Simulation summary

monoclinic HfO2 (space group P21/c), N on O's site next to Si on Hf's site, charge +2, spin 1/2, on the O site with 3 Hf at a mean 2.08 Å, about C1 symmetry, nucleus: O with 3 Hf at 2.04 to 2.12 Å, 2.61 Å from the atom with the most spin | HSE06 | isotropic ¹⁷O hyperfine constant A_iso -14.9 MHz | uniaxial hyperfine constant b of the oxygen-17 nucleus (A∥ = a + 2b) -3.68 MHz | C_Q(¹⁷O) -0.83 MHz | EFG asymmetry (V_xx − V_yy)/V_zz 0.71 | ∫(ρ↑ − ρ↓) dV over the atom's Voronoi cell 0.023 electrons | site-projected net spin of s character (PAW sphere) 0.002 electrons
amorphous SiO2 with a monoclinic HfO2(001) overlayer, O atom (bonded to 2 Si at 1.63 to 1.64 Å with an angle of 134°; 5.4 Å from the defect's centre; 3.6 Å into the amorphous SiO2 from the interface) at an O vacancy (charge 0; 0.5 Å into the monoclinic HfO2 from the interface) in a stack | PBEsol ΔSCF on HSE06 geometries (remark: atoms' shifts narrowly missed their lab check; one small model of the interface; includes this model's interface dipole) | O 1s core-level shift relative to the mean binding energy inside the defect-free monoclinic HfO2 1.58 eV | O 1s initial-state BE shift relative to the average for atoms inside pristine monoclinic HfO2 0.07 eV | final-state contribution to the O 1s core-level shift relative to the average line inside defect-free monoclinic HfO2 1.51 eV